DFT results

When rhombohedral Zn2Mg2STe3 (R3m) is calculated with GAM, the C11 is 38.67 GPa, the C12 is 40.70 GPa, the C13 is 21.03 GPa, the C33 is 73.73 GPa and the C44 is 14.07 GPa. We ran DFT (PBEsol) on CePt2Zn3 (P6/mmm) (remark: doubtful) and found that its net magnetic moment μ is 0.10 Bohr magnetons per atom. When monoclinic VZrS3Se (Pm) (uniaxial strain ε = -0.75% along [010]) is calculated with hybrid DFT (HSE06) (remark: doubtful), the theoretical band gap E_g is 0.29 eV. We ran DFT (PBEsol) on a 2D sheet of ZnCl2 (remark: without LO-TO splitting) and found that its highest optical phonon frequency at Γ is 280 cm-1. We ran hybrid DFT (HSE06) on cubic RhCoFe4 (F-43m) and found that its C44 is 56.54 GPa, its highest spin moment of any atom is 3.091 μB, its Poisson's ratio (Hill) is 0.311, its longitudinal sound velocity v_l (polycrystalline) is 5.471 km s⁻¹, its isotropic aggregate V_S is 2.868 km s⁻¹ and its θ_D from elastic constants is 406.4 K. When hexagonal CdPbSe2 (P63mc) (uniaxial strain ε = -1.5% along [11-20]) is calculated with DFT (LDA), the theoretical E_g^dir is 1.192 eV. We ran PET-MAD-S 1.6 (machine-learned potential) on tetragonal Sc4YN5 (I4/m) and found that its compression modulus is 180 GPa. We ran DFT (r2SCAN) on tetragonal HfSc2BaO6 (P4/mmm) (remark: doubtful) and found that its harmonic average of the effective mass of holes over crystal directions is 1.079 m_0. We ran BEEF-vdW on C21H12OSe2 (P2/c) and found that its harmonic average of the effective mass of holes over crystal directions is 2.160 m_0. When monoclinic In3Au4Sb (P2/c) is calculated with MACE-MPA-0 (machine-learned potential), the highest zone-center phonon frequency of the computed cell is 133.6 cm-1. When orthorhombic PbPt3Sb2 (Cmcm) is calculated with MACE-MPA-0 (machine-learned potential), the wavenumber of the lowest-lying optical phonon at the Brillouin zone centre (negative if imaginary) is 43.51 cm-1. We ran DFT (PBEsol) on hexagonal GaNi2Ba (P63/mmc) and found that its V/N is 20.2 Å³/atom. We ran MACE-MPA-0 (machine-learned potential) on cubic Fe7Zr4Ge6 (Im-3m) and found that its wavenumber of the lowest-lying optical phonon at the Brillouin zone centre (negative if imaginary) is 80.73 cm-1. When monoclinic Ga3In2P4Sb (Cm) (in the In2Al3P4Sb lattice) is calculated with hybrid DFT (HSE06), the theoretical E_g^dir is 1.400 eV. When orthorhombic RhHf3 (Cmcm) (in the Ti3Rh lattice) is calculated with hybrid DFT (HSE06), the DOS near E_F (about ±0.2 eV) is 0.519 states/eV per atom. When cubic H8N2ClF (F-43m) (under 7.5 GPa pressure) is calculated with BEEF-vdW, the V/N is 7.0 Å³/atom.